DFT results

## Rh₅Hf₃ (space group Pbam)
DFT (r2SCAN) results
theoretical density: 13.52 g/cm³
energy relative to competing phases: -22 meV atom⁻¹
cohesion energy: 6.73 eV/atom
DOS(EF): 0.39 per eV per atom